Ag2MnAlS4 (space group I-4), neutral Ag vacancy (site 1 of 2), 32-atom cell by r²SCAN (remark: doubtful: the average over energy may be far from the value at the Fermi level itself, and can even change the other way) -> DOS near EF (about ±0.4 eV) 0.373 states/eV per atom
GaBiS2 (space group P-1) by r²SCAN (remark: doubtful) -> DOS near EF (about ±0.4 eV) 0.113 states/eV per atom
Y2PtNiC (space group P4/mmm), neutral nickel vacancy, 30-atom cell by HSE -> DOS near EF (about ±0.4 eV) 0.401 states/eV per atom
Zr3AlN (space group Cmcm) by GGA-PBEsol -> DOS near EF (about ±0.4 eV) 0.616 states/eV per atom
Rh21NiPt2 (space group Immm) by r²SCAN -> DOS near EF (about ±0.4 eV) 1.359 states/eV per atom, spin polarization ratio near the Fermi energy 0.56 %, largest on-site spin moment 1.055 Bohr magnetons, energy relative to the composition-weighted average of Rh7Pt and Rh7Ni in their Fm-3m forms 2.208 meV/atom
Rh2AsBi (space group P2_1/c), neutral arsenic vacancy, 32-atom cell by GGA-PBEsol -> DOS near EF (about ±0.4 eV) 0.554 states/eV per atom
Pd7Au (space group Fm-3m), Ni substituting for Pd (next to 2 Au and 10 Pd), 1 in 28 by r²SCAN -> DOS near EF (about ±0.4 eV) 1.200 states/eV per atom, spin polarization ratio near the Fermi energy -34.39 %, largest on-site spin moment 1.294 Bohr magnetons
ZrNbV4 (space group F-43m) by GGA-PBEsol -> DOS near EF (about ±0.4 eV) 1.496 states/eV per atom
Fe2Ir9Rh (space group P4/mmm) by r²SCAN -> DOS near EF (about ±0.4 eV) 0.925 states/eV per atom, spin polarization ratio near the Fermi energy 11.65 %, largest on-site spin moment 3.171 Bohr magnetons
delta1-MoN, molybdenum-site zinc, 12.5% Zn by WC -> DOS near EF (about ±0.4 eV) 0.442 states/eV per atom
Hf3Ti7Ga3Sb3 (space group P-62m) by rev-vdW-DF2 -> DOS near EF (about ±0.4 eV) 0.786 states/eV per atom
LaNi2Al3 (space group P6/mmm), Sr substituting for La, 1 in 9 by TM -> DOS near EF (about ±0.4 eV) 0.658 states/eV per atom
YPd5Sn (space group P4/mmm) by HSE -> DOS near EF (about ±0.4 eV) 0.159 states/eV per atom
MgPt6Al (space group P4/mmm), neutral magnesium-on-platinum antisite defect (next to 4 Al and 8 Pt), 32-atom cell by rev-vdW-DF2 -> DOS near EF (about ±0.4 eV) 0.633 states/eV per atom
Fe3Ge (space group Pm-3m), As substituting for Ge, 1 in 8 by N12 -> DOS near EF (about ±0.4 eV) 1.030 states/eV per atom, spin polarization ratio near the Fermi energy -52.25 %, largest on-site spin moment 2.058 Bohr magnetons
Ta4AlSi (space group I422) by GGA-PBEsol -> DOS near EF (about ±0.4 eV) 0.611 states/eV per atom
VW2MoSi8 (space group P4/mmm) by r²SCAN -> DOS near EF (about ±0.4 eV) 0.216 states/eV per atom
HfVS4 (space group P-3m1), neutral hafnium-on-vanadium antisite defect, 36-atom cell by HSE06+D3(BJ) (remark: doubtful: the cells may differ in a second way, such as a distortion that only some of them made, so their differences needn't come from the stated change) -> DOS near EF (about ±0.4 eV) 0.043 states/eV per atom, net spin magnetization integrated over the cell 5 Bohr magnetons, largest on-site spin moment 1.188 Bohr magnetons
Sc5S6 (space group C2/m) by vdW-DF3-opt2 -> DOS near EF (about ±0.4 eV) 0.417 states/eV per atom
V4GeSiN2 (space group P-6m2) by r²SCAN -> DOS near EF (about ±0.4 eV) 0.742 states/eV per atom
PdAu14In (space group Amm2), neutral Pd-on-Au antisite (site 3 of 7), 32-atom cell by GGA-PBEsol -> DOS near EF (about ±0.4 eV) 0.300 states/eV per atom
La2Pd6BSn (space group C2/m), neutral krypton interstitial defect, 30-atom cell by HISS -> DOS near EF (about ±0.4 eV) 0.344 states/eV per atom
Zr3Co2Cu3 (space group P31m) by HSE -> DOS near EF (about ±0.4 eV) 0.649 states/eV per atom
MgLaZn2In (space group I-4m2), Pb substituting for In, 1 in 5 by GGA-PBEsol -> DOS near EF (about ±0.4 eV) 0.516 states/eV per atom
cubic perovskite SrFeO3 (space group Pm-3m), Ta substituting for Sr, 1 in 7 by r²SCAN -> DOS near EF (about ±0.4 eV) 0.195 states/eV per atom, spin polarization ratio near the Fermi energy 3.40 %, net spin magnetization integrated over the cell 30.77 Bohr magnetons, largest on-site spin moment 3.661 Bohr magnetons
Na3B20 (space group Cmmm), neutral boron vacancy (site 4 of 6), 46-atom cell by v2-sregTM -> DOS near EF (about ±0.4 eV) 0.070 states/eV per atom
Sc2CuSi3 (space group Fmmm), scandium-site titanium (next to 2 Cu and 10 Si), 1 in 12 by r²SCAN -> DOS near EF (about ±0.4 eV) 0.325 states/eV per atom
V6IrAl (space group Pm-3) by MS-PBEl -> DOS near EF (about ±0.4 eV) 0.891 states/eV per atom
VPt4SSe9 (space group P3m1), neutral Pt-on-Se antisite (site 9 of 9), 45-atom cell by r²SCAN+D3(BJ)-ATM -> DOS near EF (about ±0.4 eV) 0.237 states/eV per atom, spin polarization ratio near the Fermi energy 46.88 %, net spin magnetization integrated over the cell 3.928 Bohr magnetons, largest on-site spin moment 1.564 Bohr magnetons
VRh3Ga2 (space group P4/mmm), Cd substituting for Ga, 1 in 8 by HSE -> DOS near EF (about ±0.4 eV) 0.420 states/eV per atom
CaYAgAl (space group F-43m), neutral Ag vacancy, 32-atom cell by r²SCAN+SOC -> DOS near EF (about ±0.4 eV) 0.559 states/eV per atom
ordered BaIn2.5Ga1.5 (space group P-4m2), neutral gallium vacancy (4-fold site), 30-atom cell by GGA-PBEsol -> DOS near EF (about ±0.4 eV) 0.312 states/eV per atom